[PBEsol] sodium thulium selenide (NaTmSe2) (space group R-3m): atomic volume = 24.6 Å3/atom
[Stillinger-Weber (force field)] ordered HgSe0.5S0.5 (space group P-4m2), 2 + 2 superlattice: bulk modulus = 59 GPa